Simulation summary

Co3Cu2AgSb6 (space group R-3) by PET-OMat-S (machine-learned potential) => shear modulus (Hill average) 35.94 GPa, Young's modulus (Hill average) 95.40 GPa, elastic constant C11 138.6 GPa, elastic constant C12 76.34 GPa, elastic constant C13 61.57 GPa, elastic constant C33 151.5 GPa
Ga5P2AsSb2 (space group I-4m2), fixed In5P2AsSb2 cell by r2SCAN => shear modulus (Hill average) 29.03 GPa, Young's modulus (Hill average) 58.46 GPa, elastic constant C11 60.16 GPa, elastic constant C12 -3.07 GPa, elastic constant C13 2.12 GPa, elastic constant C33 55.19 GPa
MnAlSn (space group P4/nmm) by PET-OMat-S (machine-learned potential) => shear modulus (Hill average) 50.71 GPa, Young's modulus (Hill average) 124.8 GPa, elastic constant C11 127.2 GPa, elastic constant C12 68.18 GPa, elastic constant C13 28.93 GPa, elastic constant C33 189.0 GPa
Ca2NiGa3Al4 (space group P-4m2) by PET-OMat-S (machine-learned potential) (remark: doubtful: the cell is unstable against strain in DFT) => shear modulus (Hill average) 12.87 GPa, Young's modulus (Hill average) 36.11 GPa, elastic constant C11 95.47 GPa, elastic constant C12 36.04 GPa, elastic constant C13 44.38 GPa, elastic constant C33 124.1 GPa
C10H7Sb3 (space group P-1) by rVV10 => shear modulus (Hill average) 2.68 GPa, Young's modulus (Hill average) 7.42 GPa, Poisson's ratio (Hill average) 0.383
Sc2Ru3Co (space group R-3m) by PBEsol => shear modulus (Hill average) 59.92 GPa, Young's modulus (Hill average) 163.2 GPa, elastic constant C11 293.4 GPa, elastic constant C12 178.8 GPa, elastic constant C13 130.8 GPa, elastic constant C33 309.8 GPa
carbon disulfide (CS2) (space group Cmce), at p = 0.5 GPa by r2SCAN+D3(BJ) => shear modulus (Hill average) 3.51 GPa, Young's modulus (Hill average) 9.41 GPa, Poisson's ratio (Hill average) 0.341
Mo2Al3 (space group I4/mmm) by PBEsol => shear modulus (Hill average) 64.63 GPa, Young's modulus (Hill average) 170.0 GPa, elastic constant C11 182.4 GPa, elastic constant C12 150.6 GPa, elastic constant C13 113.6 GPa, elastic constant C33 263.5 GPa
ZrSeS4 (space group P2/m) by rev-vdW-DF2 => shear modulus (Hill average) 23.73 GPa, Young's modulus (Hill average) 58.31 GPa, Poisson's ratio (Hill average) 0.229
Mo2Co3Ag2 (space group R3m) by MACE-MPA-0 (machine-learned potential) => shear modulus (Hill average) 44.26 GPa, Young's modulus (Hill average) 121.3 GPa, elastic constant C11 254.4 GPa, elastic constant C12 161.2 GPa, elastic constant C13 88.77 GPa, elastic constant C33 234.8 GPa
YLuLa2O6 (space group P-3m1) by PBEsol => shear modulus (Hill average) 31.32 GPa, Young's modulus (Hill average) 85.76 GPa, elastic constant C11 170.6 GPa, elastic constant C12 118.3 GPa, elastic constant C13 67.80 GPa
RbCuMgS2 (space group Cmme) by r2SCAN => shear modulus (Hill average) 10.53 GPa, Young's modulus (Hill average) 27.86 GPa, Poisson's ratio (Hill average) 0.323, longitudinal speed of sound in a polycrystal 3.522 km/s, transverse speed of sound in a polycrystal 1.801 km/s
Na2AlH5 (space group P4/mmm) by PET-OMAD-S (machine-learned potential) => shear modulus (Hill average) 8.50 GPa, Young's modulus (Hill average) 22.72 GPa, elastic constant C11 47.88 GPa, elastic constant C12 1.08 GPa, elastic constant C13 8.78 GPa, elastic constant C33 87.91 GPa
Ti3CrN4 (space group R-3m) by SevenNet-0 (machine-learned potential) => shear modulus (Hill average) 81.51 GPa, Young's modulus (Hill average) 222.8 GPa, elastic constant C11 388.8 GPa, elastic constant C12 229.7 GPa, elastic constant C13 219.8 GPa, elastic constant C33 393.5 GPa
Ta6FeAl2 (space group P-62m) by MACE-MPA-0 (machine-learned potential) => shear modulus (Hill average) 63.97 GPa, Young's modulus (Hill average) 171.6 GPa, elastic constant C11 260.9 GPa, elastic constant C12 116.7 GPa, elastic constant C13 158.6 GPa, elastic constant C33 232.9 GPa
Ti6Al2O (space group P-3m1) by MACE-MPA-0 (machine-learned potential) (remark: doubtful: the cell is unstable against strain in DFT) => shear modulus (Hill average) 72.37 GPa, Young's modulus (Hill average) 187.9 GPa, elastic constant C11 239.7 GPa, elastic constant C12 124.0 GPa, elastic constant C13 96.01 GPa, elastic constant C33 286.8 GPa
ScNi2TaO6 (space group R3) by PBEsol => shear modulus (Hill average) 71.59 GPa, Young's modulus (Hill average) 191.0 GPa, elastic constant C11 280.4 GPa, elastic constant C12 142.4 GPa, elastic constant C13 150.0 GPa
Cs3KAg2As2 (space group Pm) by PET-MAD-S 1.6+D3(BJ) (machine-learned potential) => shear modulus (Hill average) 9.14 GPa, Young's modulus (Hill average) 23.89 GPa, Poisson's ratio (Hill average) 0.307, longitudinal speed of sound in a polycrystal 2.588 km/s, transverse speed of sound in a polycrystal 1.367 km/s, elastic Debye temperature 140.3 K
Lu2CuO4 (space group I4/mmm) by MACE-MPA-0 (machine-learned potential) => shear modulus (Hill average) 54.80 GPa, Young's modulus (Hill average) 147.6 GPa, elastic constant C11 305.4 GPa, elastic constant C12 166.2 GPa, elastic constant C13 58.26 GPa, elastic constant C33 284.8 GPa
Fe2Co9Pd (space group P3m1) by MACE-MPA-0 (machine-learned potential) => shear modulus (Hill average) 69.14 GPa, Young's modulus (Hill average) 182.8 GPa, elastic constant C11 279.3 GPa, elastic constant C12 143.1 GPa, elastic constant C13 92.74 GPa, elastic constant C33 322.9 GPa
BeAg2PbS4 (space group I-42m) by PET-MAD-S 1.6 (machine-learned potential) => shear modulus (Hill average) 18.78 GPa, Young's modulus (Hill average) 50.94 GPa, elastic constant C11 70.49 GPa, elastic constant C12 53.44 GPa, elastic constant C13 49.02 GPa, elastic constant C33 90.11 GPa
Hf3FeCu (space group Fmmm) by PET-OMat-S (machine-learned potential) => shear modulus (Hill average) 25.40 GPa, Young's modulus (Hill average) 70.83 GPa, Poisson's ratio (Hill average) 0.394, longitudinal speed of sound in a polycrystal 3.492 km/s, transverse speed of sound in a polycrystal 1.459 km/s, elastic Debye temperature 186.7 K
Rb2ScSbTe4 (space group P2/m) by PBEsol => shear modulus (Hill average) 17.63 GPa, Young's modulus (Hill average) 44.37 GPa, Poisson's ratio (Hill average) 0.258, longitudinal speed of sound in a polycrystal 3.268 km/s, transverse speed of sound in a polycrystal 1.865 km/s
InAlPSb (space group P3m1) by PET-OMat-S (machine-learned potential) => shear modulus (Hill average) 21.40 GPa, Young's modulus (Hill average) 55.96 GPa, elastic constant C11 71.76 GPa, elastic constant C12 32.12 GPa, elastic constant C13 32.84 GPa, elastic constant C33 102.7 GPa